First-principles data

KPdO6Br [P312] was studied in DFT-r2SCAN, where its atomic volume equals 14.6 A^3/atom.
InAlS<sub>3</sub> [C2/m] was studied in rVV10 (remark: without LO-TO splitting), where its highest phonon wavenumber at q = 0 (without LO–TO splitting) equals 463 cm^-1.